Calculated properties

SeSi2TeZr2 in No. 99, (110) plane strained biaxially by +2% by GGA-PBEsol -> density of states N(E) averaged over approximately E_F ± 0.2 eV 0.115 states/eV per atom, strain energy per atom 9.552 meV atom⁻¹, half-trace of the in-plane stress tensor (compression negative) 3.648 GPa